First-principles data

Q: What does HSE06 hybrid DFT give for Sr2P6O17 (P21)?
A: The calculated smallest valence-to-conduction band separation at the same k-point is 7.49 eV and the calculated band-gap energy (incl. SOC) is 7.49 eV.

Q: What does r²SCAN shifted to the HSE06 gap give for CmVO4 (I41/amd)?
A: The refractive index n (λ → ∞) is 2.07, the high-frequency dielectric constant is 4.30, the n at 589 nm is 2.13, the long-wavelength birefringence is 0.141, the optical birefringence at 589 nm is 0.151 and the constringence is 28.

Q: What does r2SCAN meta-GGA give for La2FeSi2 (lanthanum iron silicide) (C2/m)?
A: The highest spin moment in any atom-centred sphere is 2.61 μ_B.

Q: What does r2SCAN meta-GGA give for CaFe2B6 (calcium iron boride) (Immm)?
A: The Drude plasma frequency is 1.75 eV, the rms electron group velocity at EF is 2.44 ×10⁵ m/s, the resistivity–mean free path product (ρλ) is 42.4 ×10⁻¹⁶ Ω m², the minimum plasma frequency is 1.71 eV, the maximum plasma frequency is 1.80 eV and the ρλ product along the best axis is 40.9 ×10⁻¹⁶ Ω m².